Calculated properties

[PBEsol (partly with r2SCAN force constants) + T-matrix and Boltzmann transport] monoclinic ZrO2 (space group P21/c), C on O's site, threefold O site, charge -2, no free-carrier scattering, 1e20 defects/cm³ (remark: the same calculation in r2SCAN missed its lab check on dopants that give free carriers; the defect's scattering is probably a little low; the host's anharmonic force constants fit less well than usual): average inverse phonon lifetime due to defects at 1.5 THz = 2.8 ns⁻¹, average inverse phonon lifetime due to defects at 2 THz = 11 ns⁻¹, average inverse phonon lifetime due to defects at 3 THz = 83 ns⁻¹, average inverse phonon lifetime due to defects at 4 THz = 85 ns⁻¹, average inverse phonon lifetime due to defects at 6 THz = 66 ns⁻¹, average inverse phonon lifetime due to defects at 8 THz = 83 ns⁻¹
[HSE06 (partly with r2SCAN force constants) + T-matrix and Boltzmann transport] rutile tin dioxide (space group P4₂/mnm, tetragonal), substitutional P impurity at the O site, charge +3, P relaxed off the site, like an interstitial beside a vacancy, no free-carrier scattering, 1e20 defects/cm³ (remark: the same calculation in r2SCAN missed its lab check on dopants that give free carriers; the defect's scattering is probably a little low): average inverse phonon lifetime due to defects at 1.5 THz = 22 ns⁻¹, average inverse phonon lifetime due to defects at 2 THz = 150 ns⁻¹, average inverse phonon lifetime due to defects at 3 THz = 200 ns⁻¹, average inverse phonon lifetime due to defects at 4 THz = 170 ns⁻¹, average inverse phonon lifetime due to defects at 6 THz = 190 ns⁻¹, average inverse phonon lifetime due to defects at 8 THz = 170 ns⁻¹
[PBEsol (partly with r2SCAN force constants) + T-matrix and Boltzmann transport] zinc blende aluminum arsenide (space group F-43m, cubic), substitutional B impurity at the As site, neutral, 2 unpaired electrons, 1e20 defects/cm³ (remark: the same calculation in r2SCAN missed its lab check; leaves out scattering by the defect's spin or reorientation; rough, as its electronic state depends on the k-points; sensitive to a small gap between the defect's levels): average inverse phonon lifetime due to defects at 0.5 THz = 0.14 ns⁻¹, average inverse phonon lifetime due to defects at 1 THz = 3.3 ns⁻¹, average inverse phonon lifetime due to defects at 1.5 THz = 32 ns⁻¹, average inverse phonon lifetime due to defects at 2 THz = 80 ns⁻¹, average inverse phonon lifetime due to defects at 3 THz = 120 ns⁻¹, average inverse phonon lifetime due to defects at 4 THz = 110 ns⁻¹
[HSE06 (partly with r2SCAN force constants) + T-matrix and Boltzmann transport] BN (space group F-43m), interstitial Si, charge +2, no free-carrier scattering, 1e20 defects/cm³ (remark: the same calculation in r2SCAN missed its lab check on dopants that give free carriers; the defect's scattering is probably a little low; from a small supercell, whose images affect the defect strongly): average inverse phonon lifetime due to defects at 3 THz = 8.4 ns⁻¹, average inverse phonon lifetime due to defects at 4 THz = 87 ns⁻¹, average inverse phonon lifetime due to defects at 6 THz = 310 ns⁻¹, average inverse phonon lifetime due to defects at 8 THz = 210 ns⁻¹, average inverse phonon lifetime due to defects at 12 THz = 280 ns⁻¹, average inverse phonon lifetime due to defects at 16 THz = 240 ns⁻¹
[HSE06 (partly with r2SCAN force constants) + T-matrix and Boltzmann transport] α-gallium oxide, F interstitial, charge -1, no free-carrier scattering, 1e20 defects/cm³ (remark: the same calculation in r2SCAN missed its lab check on dopants that give free carriers; the defect's scattering is probably a little low): average inverse phonon lifetime due to defects at 1.5 THz = 0.80 ns⁻¹, average inverse phonon lifetime due to defects at 2 THz = 2.6 ns⁻¹, average inverse phonon lifetime due to defects at 3 THz = 22 ns⁻¹, average inverse phonon lifetime due to defects at 4 THz = 70 ns⁻¹, average inverse phonon lifetime due to defects at 6 THz = 94 ns⁻¹, average inverse phonon lifetime due to defects at 8 THz = 95 ns⁻¹
[HSE06 (partly with r2SCAN force constants) + T-matrix and Boltzmann transport] 4H-silicon carbide (space group P6₃mc, hexagonal), substitutional Al impurity at the C site, 4H polytype, hexagonal (h) C site, charge +3, 2 unpaired electrons, Al relaxed off the site, like an interstitial beside a vacancy, no free-carrier scattering, 1e20 defects/cm³ (remark: the same calculation in r2SCAN missed its lab check on dopants that give free carriers; the defect's scattering is probably a little low; leaves out scattering by the defect's spin or reorientation; from a small supercell, whose images affect the defect strongly): average inverse phonon lifetime due to defects at 2 THz = 1.1 ns⁻¹, average inverse phonon lifetime due to defects at 3 THz = 7.7 ns⁻¹, average inverse phonon lifetime due to defects at 4 THz = 51 ns⁻¹, average inverse phonon lifetime due to defects at 6 THz = 310 ns⁻¹, average inverse phonon lifetime due to defects at 8 THz = 210 ns⁻¹, average inverse phonon lifetime due to defects at 12 THz = 190 ns⁻¹
[r2SCAN + T-matrix and Boltzmann transport] wurtzite beryllium oxide (space group P6₃mc, hexagonal), substitutional B impurity at the O site, charge -3, no free-carrier scattering, 1e20 defects/cm³ (remark: this method missed its lab check on dopants that give free carriers; the defect's scattering is probably a little low): average inverse phonon lifetime due to defects at 3 THz = 1.6 ns⁻¹, average inverse phonon lifetime due to defects at 4 THz = 6.1 ns⁻¹, average inverse phonon lifetime due to defects at 6 THz = 120 ns⁻¹, average inverse phonon lifetime due to defects at 8 THz = 110 ns⁻¹, average inverse phonon lifetime due to defects at 12 THz = 230 ns⁻¹, average inverse phonon lifetime due to defects at 16 THz = 270 ns⁻¹
[r2SCAN + T-matrix and Boltzmann transport] wurtzite aluminum nitride (space group P6₃mc, hexagonal), substitutional As impurity at the Al site, charge -1, 1 unpaired electron, no free-carrier scattering, 1e20 defects/cm³ (remark: this method missed its lab check on dopants that give free carriers; the defect's scattering is probably a little low; leaves out scattering by the defect's spin or reorientation): average inverse phonon lifetime due to defects at 2 THz = 3.4 ns⁻¹, average inverse phonon lifetime due to defects at 3 THz = 210 ns⁻¹, average inverse phonon lifetime due to defects at 4 THz = 200 ns⁻¹, average inverse phonon lifetime due to defects at 6 THz = 150 ns⁻¹, average inverse phonon lifetime due to defects at 8 THz = 140 ns⁻¹, average inverse phonon lifetime due to defects at 12 THz = 150 ns⁻¹
[PBEsol (partly with r2SCAN force constants) + T-matrix and Boltzmann transport] c-boron phosphide, substitutional F impurity at the P site, charge -1, 1 unpaired electron, F relaxed off the site, no free-carrier scattering, 1e20 defects/cm³ (remark: the same calculation in r2SCAN missed its lab check on dopants that give free carriers; leaves out scattering by the defect's spin or reorientation; from a small supercell, whose images affect the defect strongly): average inverse phonon lifetime due to defects at 1.5 THz = 0.33 ns⁻¹, average inverse phonon lifetime due to defects at 2 THz = 1.1 ns⁻¹, average inverse phonon lifetime due to defects at 3 THz = 8.6 ns⁻¹, average inverse phonon lifetime due to defects at 4 THz = 160 ns⁻¹, average inverse phonon lifetime due to defects at 6 THz = 140 ns⁻¹, average inverse phonon lifetime due to defects at 8 THz = 140 ns⁻¹
[PBEsol (partly with r2SCAN force constants) + T-matrix and Boltzmann transport] indium gallium zinc oxide (ZnInGaO₄) (space group R3m, rhombohedral), substitutional F impurity at the O site, ordered model, (1 Ga + 3 Zn)-coordinated O site, charge +1, no free-carrier scattering, 1e20 defects/cm³ (remark: the same calculation in r2SCAN missed its lab check on dopants that give free carriers; the defect's scattering is probably a little low; the real, disordered material conducts heat much less well): average inverse phonon lifetime due to defects at 0.5 THz = 0.0097 ns⁻¹, average inverse phonon lifetime due to defects at 1 THz = 0.29 ns⁻¹
[HSE06 (partly with r2SCAN force constants) + T-matrix and Boltzmann transport] wurtzite ZnO (space group P63mc), Rh on Zn's site, neutral, 3 unpaired electrons, 1e20 defects/cm³ (remark: the same calculation in r2SCAN missed its lab check; leaves out scattering by the defect's spin or reorientation): average inverse phonon lifetime due to defects at 1.5 THz = 5.7 ns⁻¹, average inverse phonon lifetime due to defects at 2 THz = 96 ns⁻¹, average inverse phonon lifetime due to defects at 3 THz = 34 ns⁻¹, average inverse phonon lifetime due to defects at 4 THz = 36 ns⁻¹
[PBEsol (partly with r2SCAN force constants) + T-matrix and Boltzmann transport] zinc telluride (ZnTe) (space group F-43m, cubic), substitutional Sb impurity at the Zn site, charge +1, no free-carrier scattering, 1e20 defects/cm³ (remark: the same calculation in r2SCAN missed its lab check on dopants that give free carriers; the defect's scattering is probably a little low; from a small supercell, whose images affect the defect strongly): average inverse phonon lifetime due to defects at 0.5 THz = 1.3 ns⁻¹, average inverse phonon lifetime due to defects at 1 THz = 170 ns⁻¹, average inverse phonon lifetime due to defects at 1.5 THz = 53 ns⁻¹, average inverse phonon lifetime due to defects at 2 THz = 39 ns⁻¹